PBEsol predicts that a titanium substitutional on tantalum (TiTa) in TaNb5As2P4 (#1) (on 1 of 4 sublattice sites) has a substitution energy E_sub of -0.23 eV. r²SCAN+SOC predicts that a niobium substitutional on vanadium (Nb_V) in VMo7 (#166) (on 1 of 4 sublattice sites) (remark: doubtful: it includes the strain energy of another functional's geometry) has a substitution energy E_sub of 0.11 eV. LDA predicts that a sulfur substitutional on nitrogen (SN) (site 4 of 4) in Ga3AlN4 (#160) (on 1 of 16 sublattice sites) (remark: doubtful: it includes the strain energy of another functional's geometry) has a substitution energy E_sub of 2.98 eV. LDA gives an yttrium substitutional on zirconium (YZr) (11-fold site) in Zr6Bi2As (#157) (on 1 of 18 sublattice sites) (remark: doubtful: it includes the strain energy of another functional's geometry) a substitution energy E_sub of -0.51 eV. HSE06 gives a boron substitutional on silicon (BSi) (site 4 of 6) in Si6Ge5Sn (#6) (on 1 of 24 sublattice sites) a substitution energy E_sub of 1.09 eV. r2SCAN predicts that a sulfur substitutional on oxygen (SO) in Ba3SnO (#74) (on 1 of 6 sublattice sites) (remark: doubtful) has a substitution energy E_sub of 1.74 eV. r²SCAN+SOC gives a titanium substitutional on indium (TiIn) in TiAl3-type Pd3In (#139) (on 1 of 8 sublattice sites) a substitution energy E_sub of -0.34 eV. r²SCAN+D3(BJ) gives a rhenium substitutional on bismuth (ReBi) (6-fold site) in BiO2 (dibismuth tetroxide) (#2) (on 1 of 12 sublattice sites) a substitution energy E_sub of -3.49 eV.